Computed values

PBEsol run on orthorhombic VW [Cmmm] finished: E_f = -0.07 eV per atom
RPA@r²SCAN run on monoclinic CsSnH [P2₁/m] (remark: doubtful: it includes the strain energy of another functional's geometry) finished: E_f = -0.26 eV per atom
optB88-vdW run on orthorhombic KInTe [Cmcm] (remark: doubtful: it includes the strain energy of another functional's geometry) finished: E_f = -0.73 eV per atom
LDA run on monoclinic Ge₂SnTe₄ [C2/m] (remark: doubtful: it includes the strain energy of another functional's geometry) finished: E_f = -0.07 eV per atom
HSE06 run on ZnHg4S4Se [P1] (remark: doubtful: two programs disagree under PBEsol) finished: E_f = -0.36 eV per atom
HSE06 run on La2STeH2 [P-3m1] finished: E_f = -1.62 eV per atom
r²SCAN run on tetragonal Sr₂RhFeSi₂ [P4̄m2] finished: E_f = -0.51 eV per atom
r²SCAN+D3(BJ)-ATM run on triclinic C₁₂H₈N₂O₄ [P1̄] finished: E_f = -0.36 eV per atom
PET-OMat-S+D3(BJ) (machine-learned potential) run on monoclinic Cu₃ScAl₂Se₆ [C2] finished: E_f = -0.66 eV per atom
PBEsol run on TiPtAl [P63/mmc] finished: E_f = -0.93 eV per atom
MACE-MPA-0 (machine-learned potential) run on In4PAs2Sb [P-4m2] finished: E_f = -0.20 eV per atom
LDA run on rhombohedral Ti₃MoSi₄C₈ [R3m] (remark: doubtful: it includes the strain energy of another functional's geometry) finished: E_f = -0.01 eV per atom
r²SCAN-L run on TaAg4 [C2/m] (remark: doubtful: it includes the strain energy of another functional's geometry) finished: E_f = 0.43 eV per atom
PBEsol run on rhombohedral KBe₂BO₃F₂ [R32] finished: E_f = -2.88 eV per atom
PET-MAD-S 1.6 (machine-learned potential) run on tetragonal Y₂TaNbSn₂ [P4̄m2] finished: E_f = -0.52 eV per atom
PBEsol run on orthorhombic Cu₄Al₃ [Immm] finished: E_f = -0.18 eV per atom